| Formula | Symmetry | System | Functional | Result |
|---|---|---|---|---|
| Hf2InSc2N5 | R-3m | +2% uniaxial strain along [11-20] | GGA-PBE | calculated band gap Eg 0.47 eV |
| Ru3TiO8 | P2/m | -2% biaxial strain in the (001) plane | GGA-PBEsol | average volume per atom 10.2 Å³ per atom |